First-principles data

AlBaIO6 (P312) was studied in r2SCAN meta-GGA, where its electron density of states mass equals 0.66 m_e, its effective density of conduction states at 300 K equals 1.3e+19 per cm³, its distance to the next conduction band equals 3.49 eV, its hole mass equals 5.5 m_e, its hole density of states mass equals 15 m_e and its effective density of valence states at 300 K equals 1.5e+21 per cm³.

CuCsGeF6 (C2) was studied in r2SCAN meta-GGA, where its electron density of states mass equals 0.70 m_e, its effective density of conduction states at 300 K equals 1.5e+19 per cm³, its distance to the next conduction band equals 3.04 eV, its hole mass equals 22 m_e, its hole density of states mass equals 16 m_e and its effective density of valence states at 300 K equals 1.7e+21 per cm³.

Within r2SCAN meta-GGA, potassium hafnium nitride (KHf2N3) (Cmcm) is found to have an electron density of states mass of 0.78 m_e, an effective density of conduction states at 300 K of 1.7e+19 per cm³, a distance to the next conduction band of 1.98 eV, a hole mass of 1.2 m_e, a hole density of states mass of 4.3 m_e and an effective density of valence states at 300 K of 2.3e+20 per cm³.

ZrCu2SeS2 (C2/m) was studied in r2SCAN meta-GGA, where its electron density of states mass equals 1.0 m_e, its effective density of conduction states at 300 K equals 2.6e+19 per cm³, its distance to the next conduction band equals 0.54 eV, its hole mass equals 0.63 m_e, its hole density of states mass equals 0.81 m_e and its effective density of valence states at 300 K equals 1.8e+19 per cm³.

barium cobalt fluoride (Ba2Co2F11) (P3_2) was studied in r²SCAN+U, where its electron density of states mass equals 22 m_e, its effective density of conduction states at 300 K equals 2.5e+21 per cm³, its distance to the next conduction band of its spin equals 0.00 eV, its distance to the conduction bottom of the other spin equals 0.38 eV, its hole density of states mass equals 16 m_e and its effective density of valence states at 300 K equals 1.6e+21 per cm³.

LaAs3O9 (C222_1) was studied in r2SCAN meta-GGA, where its electron density of states mass equals 0.66 m_e, its effective density of conduction states at 300 K equals 1.4e+19 per cm³, its distance to the next conduction band equals 0.80 eV, its hole mass equals 3.2 m_e, its hole density of states mass equals 7.5 m_e and its effective density of valence states at 300 K equals 5.1e+20 per cm³.

Sc3Cu3Bi4 intermetallic (I-43d) was studied in r2SCAN meta-GGA, where its electron density of states mass equals 0.71 m_e, its effective density of conduction states at 300 K equals 1.5e+19 per cm³, its distance to the next conduction band equals 0.00 eV, its hole mass equals 1.1 m_e, its hole density of states mass equals 5.5 m_e and its effective density of valence states at 300 K equals 3.2e+20 per cm³.

Within r²SCAN+rVV10, C18H28Br2 (P-1) is found to have an electron density of states mass of 4.5 m_e, an effective density of conduction states at 300 K of 2.4e+20 per cm³, a distance to the next conduction band of 0.22 eV, a hole mass of 12 m_e, a hole density of states mass of 10 m_e and an effective density of valence states at 300 K of 8.3e+20 per cm³.